Computed values

Task: estimate the LDA result for SiGe (P63/mmc) (remark: doubtful: it includes the strain energy of another functional's geometry).
Answer: ΔE (vs. Pmna phase) 271.7 meV atom⁻¹